Computed values

1. diffusion of silver along the Σ3 (112)[1-10] symmetrical tilt grain boundary in face-centered cubic rhodium: PBEsol (remark: the same calculation in r2SCAN missed its lab check) energy of substitutional Ag above the most favourable Ag configuration there 0.00 eV, energy of the Ag_Rh–V_Rh pair relative to the most stable Ag state there 1.38 eV, ΔE_int for Ag (interstitial or interstitialcy, relative to the most stable Ag state there) 2.96 eV